Computed values

At the r2SCAN+SOC level, the (100) surface of AuAl (Pnma, no. 62) (12.4 Å thick film) shows a work function Φ of 4.35 eV. At the DFT (r2SCAN) level, the (110) surface of CaIrGaSn (Cmc21) (11.8 Å film) shows a work function Φ of 4.46 eV. At the DFT (LDA) level, the (100) surface of SrMgPdSi2 (I-4m2, no. 119) (6.3 Å thick film) shows a work function Φ of 3.41 eV. At the DFT (r2SCAN) level, the (001) surface of TaAsTe (Immm, no. 71) (6.4 Å thick film) shows a work function Φ of 4.85 eV. According to DFT-PBEsol, a (001) film of Y3Cu2Zn4 (about 8 Å thick (on the ordered crystal's own axes)) has a work function Φ of 3.64 eV. At the DFT-PBEsol level, the (010) surface of Nb2NiAs (P21/m) (5.4 Å film) shows a work function Φ of 4.02 eV. According to hybrid DFT (HSE06), the (11-20) surface of Ti4AlGeN2 (P-6m2, no. 187) (7.4 Å thick film) has a work function Φ of 3.38 eV. According to DFT (LDA), a (0001) film of Fe (about 8 Å thick) (remark: doubtful) has a work function Φ of 5.53 eV. At the DFT-PBEsol level, the (010) surface of La8AuZn2 (C2/m, no. 12) (7.8 Å thick film) shows a work function Φ of 3.09 eV. According to DFT-PBEsol, the (100) surface of Sr2Ca2Mg (I4/mmm, no. 139) (6.2 Å thick film) has a work function Φ of 2.91 eV. At the MS1 level, the (110) surface of ZrCu2Zn (Fm-3m, no. 225) (4.3 Å thick film) shows a work function Φ of 4.07 eV. According to DFT-PBEsol, the (101) surface of Zr4CoGa (P4/mcc, no. 124) (4.1 Å thick film) has a work function Φ of 3.71 eV. According to DFT-PBEsol, the (11-20) surface of Ta2CN (P3m1, no. 156) (9.7 Å thick film) has a work function Φ of 4.00 eV. According to hybrid DFT (HSE06), a thin (100)-oriented layer of Lu2Ni2In (thickness of about 7 Å, with substitution of the outermost Lu by Y) has a work function Φ of 3.00 eV. According to DFT-PBEsol, a thin (001)-oriented layer of VFe2Pt2 (~8 Å thick ({110} of the parent tetragonal lattice), outermost Pt replaced by Pd) (remark: doubtful) has a work function Φ of 4.44 eV. According to DFT-PBEsol, the (110) surface of Mg4Au3Ga (P4/mmm, no. 123) (11.6 Å thick film) has a work function Φ of 4.08 eV. At the hybrid DFT (HSE06) level, the (100) surface of Fe3Al2B2 (Cmmm, no. 65) (7.2 Å thick film) (remark: doubtful) shows a work function Φ of 4.21 eV. At the optB88-vdW level, the (0001) surface of Nb2W5 (R-3m, no. 166) (6.4 Å thick film) shows a work function Φ of 4.44 eV. According to hybrid DFT (HSE06), a thin (110)-oriented layer of HfFeRhAl (thickness of about 9 Å, with substitution of the outermost Al by In) (remark: doubtful) has a work function Φ of 4.15 eV. According to HSE12, the (101) surface of CuInSn (P4_2/mmc, no. 131) (10.9 Å thick film) has a work function Φ of 4.23 eV. At the DFT-PBEsol level, the (100) surface of Sc2Cu2Zn (P4/mbm, no. 127) (7.0 Å thick film) shows a work function Φ of 3.54 eV. At the mBEEF level, the (110) surface of MgPtPdAl (F-43m, no. 216) (13.1 Å thick film) shows a work function Φ of 4.62 eV. According to DFT-PBEsol, a thin (010)-oriented layer of IrTe5 (thickness of about 8 Å, with substitution of the outermost Te by Se) has a work function Φ of 5.03 eV. According to hybrid DFT (HSE06), the (100) surface of Y2ScIn2 (P4/mbm, no. 127) (15.6 Å thick film) has a work function Φ of 3.42 eV. According to hybrid DFT (HSE06), the (001) surface of CuSn2 (Pnma, no. 62) (11.7 Å thick film) has a work function Φ of 4.56 eV. At the DFT (r2SCAN) level, a (010) film of Y2GeAs (about 11 Å thick (on the ordered crystal's own axes), with Lu for the outermost Y) shows a work function Φ of 4.08 eV. According to hybrid DFT (HSE06), the (100) surface of AuAl8 (I4/mmm, no. 139) (8.5 Å thick film) has a work function Φ of 3.86 eV. At the hybrid DFT (HSE06) level, the (11-20) surface of NiB4 (R-3m, no. 166) (8.7 Å thick film) shows a work function Φ of 5.27 eV. At the r2SCAN+rVV10 level, the (101) surface of Zr4CoAg (P4/mcc, no. 124) (4.1 Å thick film) shows a work function Φ of 3.63 eV. At the mBEEF level, the (100) surface of Ba2SrAg (Pnma, no. 62) (12.7 Å thick film) shows a work function Φ of 2.46 eV. At the AM05 level, the (110) surface of ordered Ba2.5Ca0.5Mg2 (P4/mmm, no. 123) (12.2 Å thick film) shows a work function Φ of 0.97 eV. According to SOGGA, a thin (001)-oriented layer of ScZr2Fe (~8 Å thick, indexed on the ordered crystal's axes, outermost Fe replaced by Ru) has a work function Φ of 3.68 eV.